{"compound": "Y₂Te₃S₂", "space_group": "Cmcm, no. 63", "system": "start: r²SCAN", "method": "G0W0@r2SCAN", "electron inelastic mean free path λ at 5 eV in the G0W0 approximation [nm]": 1.8}
{"compound": "TiSe", "space_group": "R3̄m, no. 166", "method": "DFT (r2SCAN)", "modulus of rigidity (G) [GPa]": 83, "tensile modulus [GPa]": 199}
{"compound": "Ni₂ZnAl", "space_group": "Fm3̄m, no. 225", "method": "DFT (r2SCAN)", "net magnetic moment μ [Bohr magnetons per atom]": 0.00}
{"compound": "chalcopyrite BeGeN₂", "system": "temperature: 300", "method": "DFT (r2SCAN)", "lattice thermal conductivity along the c axis at 300 K (BTE, r2SCAN) [W/m-K]": 88.35}
{"compound": "CuZn₄O₅", "space_group": "I4̄, no. 82", "method": "r2SCAN+U+rVV10", "formation enthalpy [eV atom⁻¹]": -1.44}
{"compound": "ZnGa₃As₄", "space_group": "I4̄2m, no. 121", "system": "spin-orbit: if heavy", "method": "DFT (r2SCAN)", "ρ(300 K) for 8 nm × 8 nm wire (r2SCAN, SOC-corrected where applicable) [micro-ohm cm]": 56.4}
{"compound": "RuRh₃", "space_group": "R3̄m, no. 166", "system": "spin-orbit: if heavy", "method": "isotropic Eliashberg theory in r2SCAN", "r2SCAN-based isotropic Migdal–Eliashberg critical temperature corrected for spin-orbit interaction where applicable [K]": 1.3}
{"compound": "Sr₄Ga₁₀Ge₁₃ (321)", "space_group": "I4̄3m, no. 217", "method": "DFT (r2SCAN)", "γ_surf [J/m^2]": 0.80}